crystal & space group & functional & remark & E − E(Pmc21 ordering) [meV atom⁻¹] \\
\hline
lead tin sulfide PbSnS$_2$ & P$\bar{1}$ & PET-OMAD-S (machine-learned potential) & doubtful: it includes the strain energy of another functional's geometry & 2.890 \\
Cd2SSe & Pmn21 & PBEsol & - & 1.586 \\
magnesium zinc oxide MgZnO$_2$ & Cm & HSE06 & doubtful: it includes the strain energy of another functional's geometry & 0.632 \\
InGaAsP & Pm & AM05 & doubtful: it includes the strain energy of another functional's geometry & 12.89 \\